Simulation summary

HSE06 ΔSCF on r2SCAN+rVV10 geometries predicts that an N atom (in C4H15HfN2O3Si; bonded to 2 C, Si and Hf) of the adsorbed product of the step Hf-O-H* + SiH(NMe2)3 → Hf-O-SiH(NMe2)2* + HNMe2 (earlier: HfCl4 binds at O-H and loses Cl as HCl, then H2O replaces the grafted group's Cl with OH, releasing HCl (three times)) on (101)-oriented α-cristobalite SiO<sub>2</sub> with a single-silanol surface concentration of 4.9 × 10¹⁴ cm⁻² (coverage 0.61 × 10¹⁴ cm⁻²) (remark: not checked against measurements; the product may have lower forms) has a chemical shift ΔE<sub>b</sub> of the N 1s core level relative to N with 2 C and one Si as bonded neighbours in an isolated HSi(NMe2)3 molecule of 1.12 eV.